Calculated properties

compound & space group & case & functional & remark & isotropic hyperfine parameter a for ¹¹B [MHz] & dipolar hyperfine coupling T of ¹¹B (A∥ = a_iso + 2T) [MHz] & ¹¹B quadrupolar coupling constant CQ [MHz] & spin density integrated over the atom's Voronoi cell [electrons] \\
\hline
h-BN & P63/mmc, No. 194 & Al_B defect, at the measured lattice, charge -1, spin 1/2, about Cs symmetry, nucleus: B with 3 N at 1.44 to 1.45 Å, 2.53 Å from the atom with the most spin, mean of 2 alike & DD-PBE0 on HSE06 geometries & this charge is never the stable one & -0.65 & 1.41 & 3.65 & 0.023 \\